First-principles data

Crystal & Space group & System & Theory & Frequency below which phonons contribute 50% of κ$_L$ in 100 nm grains [cm⁻¹] & Frequency below which phonons contribute 90% of κ$_L$ in 100 nm grains [cm⁻¹] \\
\hline
paramontroseite VO2 & Pnma & at 300 K & r2SCAN+U & 124 & 282 \\